According to B3LYP-D4/C-PCM, rupture of the Si–O linkage of SiF3-OSi(OH)3 (a molecular model of SiO2) on attack by HF together with CH3COOH in water (3 extra explicit H2O, [preassociated etchant] = 1 M, associative mechanism) (remark: this method missed its lab check) has an increase in Gibbs energy at 25 °C across the pair of points setting the barrier in ωB97M-V of 10.6 kJ/mol. At the DFT-r2SCAN level, an O vacancy in amorphous InGaZnO4 of low density (5.24 g/cm³) (168-atom sample no. 5, Fermi level at the conduction band minimum, against ½O2) (remark: a learned potential made the glass; not checked against measurements; corrected for the glass's own relaxation) shows a lowest defect formation energy over all sites, charge state +2 of 1.91 eV. According to RPBE at r2SCAN's lattice, a H–Ca defect pair (H_i–Ca_Hf) in m-hafnium oxide (charge -1, C1 symmetry, local vibrational mode: the 3rd highest of 3, a bend or wag of H across its bond to O) (remark: may lie within the host's longitudinal optical band) has a harmonic vibrational wavenumber of 863 1/cm. According to ωB97M-V//ωB97X-D3(BJ), the gas-phase dissociation NbH2⁻ → NbH⁻ + H (remark: not checked against measurements; a ground state's spin is unsure) has a ΔE_diss(0 K) of 2.98 eV. At the LDA + Kubo-Greenwood on PBEsol geometries level, Cl randomly substituted for C in tantalum carbide (TaC) (space group Fm-3m) (mean over directions with stationary atoms, defect-to-lattice-site ratio 5.8:100, or 12% of the carbon positions) (remark: not checked against measurements) shows a residual (zero-temperature) resistivity of 75.6 uOhm cm and a residual resistivity per unit defect concentration of 13 μΩ cm per % of sites. At the rev-vdW-DF2 level, SiH3SiH* → SiH3* + SiH* on Si-terminated Mo5Si3(110) (remark: not checked against measurements) shows a surface reaction energy ΔE, each adsorbate in its own cell of -0.59 eV. According to HSE06 (partly with r2SCAN force constants) + T-matrix and Boltzmann transport, Si at the Al position (Si_Al) in aluminum antimonide (AlSb) (q = +1, defect density 1×10²⁰ cm⁻³, without phonon-carrier scattering) (remark: the same calculation in r2SCAN missed its lab check on dopants that give free carriers; the defect's scattering is probably a little low) has a relative decrease in lattice thermal conductivity κL at 300 K of 26 % and an excess thermal resistivity at 300 K of 5.0 m K/kW. At the ωB97M-V/C-PCM//B3LYP-D4 level, the aqueous cleavage of the Si-N bond of Si(OSiH3)2(OH)-NHSiH3 (a cluster model of silicon oxynitride) by F⁻ (3 further explicit waters, etchant at 1 mol/L, associative path) (remark: this method missed its lab check; in ωB97M-V/SMD it lies below a neighboring minimum, so is no barrier from that side) shows a Gibbs free energy of the fourth transition state (Si-N bond cleavage) relative to the separated reactants at 25 °C of 37.6 kJ/mol. At the RPBE//rev-vdW-DF2 level, the reaction tmeda* → CH3N(CH2)CH2CH2N(CH3)CH3* + H* on Al/Ni-terminated NiAl(110) (tmeda: tetramethylethylenediamine) shows an ETS relative to the gas-phase reactant of 1.60 eV. According to optB88-vdW//rev-vdW-DF2, SiN(CH3)2 on the (110) surface of molybdenum (remark: the same calculation in rev-vdW-DF2 missed its lab check) has a reaction energy of formation from gaseous CH4, NH3, SiH4 and H2 of -0.23 eV. According to ωB97M-V/SMD//B3LYP-D4 with no outer waters, the substitution equilibrium [Al(H2O)6]³⁺ + Cl⁻ ⇄ [AlCl(H2O)5]²⁺ + H2O in aqueous medium (remark: this method missed its lab check; the method's mean absolute error on like measurements is 8.1 log units) has a log10 of the association constant at 25 °C of 7.0 and a ΔrG° at 25 °C of -39.9 kJ/mol. According to r2SCAN+rVV10, Hf(NEtMe)4 adsorbed on bare AlN(10-10) (coverage 0.59 per nm², intact) (remark: partly dissociated, with a bond stretched by over 18%; at best metastable, as a reacted form is lower in r2SCAN+rVV10) has a slab deformation energy of 1.88 eV, a ΔE_def of the adsorbate of 5.76 eV, an E_int between the deformed adsorbate and surface of -13.04 eV and a nonlocal dispersion contribution to the adsorption energy of -1.28 eV.